Compound & Space group & Case & Method & Remark & Result \\
\hline
InAl5P3Sb3 & P3m1 & - & PBEsol & - & Voigt–Reuss–Hill shear modulus 30.31 GPa; E_Hill 78.04 GPa; elastic stiffness c11 102.5 GPa; elastic stiffness c12 39.74 GPa; elastic stiffness c13 35.38 GPa; elastic stiffness c33 125.6 GPa \\
Mg3Zr2 & R-3m, No. 166 & +1% biaxial strain in the (0001) plane & r2SCAN & without LO-TO splitting & ω_max(Γ) 251 cm⁻¹ \\
MgSnAs2 & Pna21 & - & PET-MAD-S 1.6 (machine-learned potential) & - & Voigt–Reuss–Hill shear modulus 21.56 GPa; E_Hill 56.80 GPa; Poisson's ratio (Voigt–Reuss–Hill average) 0.317; longitudinal sound velocity vl (polycrystalline) 4.292 km s⁻¹; transverse sound velocity vt of the polycrystalline aggregate 2.222 km s⁻¹; elastic Debye temperature θD 244.3 K \\
MgCdZn4Te6 & Pmm2 & - & r2SCAN & - & min. optical phonon freq. at Γ (imag. as negative) 30.18 cm⁻¹; direction-averaged lattice contribution to the thermal conductivity at room temperature 7.128 W/m·K; average lattice thermal conductivity of the isotopically pure crystal at room temperature 7.339 W/m·K \\
W2Rh2CuAl3 & P4mm, No. 99 & - & LDA & - & mean atomic volume 14 Å^3/atom \\
Pd2CuSn4 & R-3m & at 4 GPa & PET-OMAD-S (machine-learned potential) & - & mean atomic volume 20 Å^3/atom \\
VP2 & P6/mmm, No. 191 & - & r2SCAN & - & DOS within ~0.2 eV of EF 0.819 states/eV per atom; Fermi velocity averaged over the Fermi surface 4.825 10⁵ m/s \\
YScCuAg & P4mm & on the lattice of YScAuAg & HISS+SOC & - & theoretical energy band gap 0.0 eV \\
Zr2PdN & R3m, No. 160 & - & PBEsol & - & bulk modulus B0 177 GPa \\
Hf3STe3Se2 & P1, No. 1 & - & rVV10 & - & DOS within ~0.4 eV of EF 0.174 states/eV per atom; mixing energy relative to Hf3SSe5 and Hf3STe5 in the R3 structure 6.192 meV/atom \\
CaCu2In & Fm-3m, No. 225 & - & WC & - & mean atomic volume 18 Å^3/atom \\
ScMnCo4 & F-43m, No. 216 & - & LDA & - & theoretical energy band gap 0.0 eV \\
MgCu2SnSe4 & I-4 & +3% shear strain between [110] and [001] & B3LYP & - & theoretical minimum direct energy gap 1.207 eV \\
Ta3In & P4/mmm, No. 123 & +2.4% uniaxial strain along [001] & PBEsol & - & ρ0λ within the basal plane 13.18 10⁻¹⁶ Ω m²; c-axis resistivity–mean free path product 36.22 10⁻¹⁶ Ω m²; strain energy Es 4.090 meV/atom; tension-positive uniaxial stress 3.055 GPa \\
In2AlP2Sb & Cm & - & LDA & doubtful: it includes the strain energy of another functional's geometry & E_f -0.2 eV/atom \\
ordered AlTlS0.5Se1.5 & P3m1, No. 156 & - & PET-OMat-S (machine-learned potential) & without LO-TO splitting & ω_max(Γ) 375 cm⁻¹ \\
CuInSn & P4/nmm, No. 129 & - & PBEsol & - & bulk modulus B0 71 GPa \\
KZn2BO3Cl2 & R32, No. 155 & +1.5% biaxial strain in the (0001) plane & LDA & - & theoretical minimum direct energy gap 4.048 eV \\
PbCdSn2Se4 & P2/m, No. 10 & +1.6% biaxial strain in the (001) plane, other dimensions held & HISS & - & theoretical energy band gap 0.0 eV \\
Nb2TaMo3 & P2/m, No. 10 & - & r2SCAN & - & ρ_calc 10.87 g/cc; avg. NN distance rNN 2.757 Å; length of lattice vector a 2.814 Å; lattice constant b 4.481 Å; c 7.935 Å; interaxial angle β in the conventional cell 90.86 degrees \\
WIrRh2 & Cmcm, No. 63 & - & HSE06 & - & E_f -0.4 eV/atom \\
delafossite CuAlO2 & R-3m & +1.5% biaxial strain in the (10-10) plane & PBEsol & - & strain energy Es 5.914 meV/atom; average of the two in-plane principal stresses (tension taken as positive) 6.833 GPa \\
MgGaAl & Imma, No. 74 & - & HSE06 & - & DOS within ~0.2 eV of EF 0.326 states/eV per atom \\
ordered Mg0.2Zn0.8O & C2/m, No. 12 & - & PBEsol & - & min. optical phonon freq. at Γ (imag. as negative) 122.1 cm⁻¹; mean high-frequency relative permittivity 4.910; direction-averaged lattice contribution to the thermal conductivity at room temperature 6.933 W/m·K; average lattice thermal conductivity of the isotopically pure crystal at room temperature 6.987 W/m·K; n∞ (orientational average) 2.216 \\
Cs3TaS2Se2 & Fmm2, No. 42 & - & AM05 & - & theoretical minimum direct energy gap 2.563 eV \\
Cu2ZnI4 & P-42m, No. 111 & - & r2SCAN+SOC & - & hole effective mass (harmonic mean over directions) 0.581 m0 \\
ScCuS2 & R-3m, No. 166 & - & r2SCAN & doubtful: two programs disagree under PBEsol & birefringence (ne − no) 0.139 \\
AuPt2 & C2/m, No. 12 & - & PBEsol & - & E_f 0.1 eV/atom \\
CsAgSe & P63/mmc & - & BEEF-vdW & - & E_f -0.7 eV/atom \\
NiCu2Al3 & P-3m1, No. 164 & - & M11-L & - & theoretical energy band gap 0.0 eV \\
Ca3SbBr3 & Pm-3m, No. 221 & - & PBEsol & without LO-TO splitting & ω_max(Γ) 225 cm⁻¹ \\
ordered Sc0.25In0.25Al0.5N & P-4m2, No. 115 & - & HSE06 & - & theoretical minimum direct energy gap 3.206 eV \\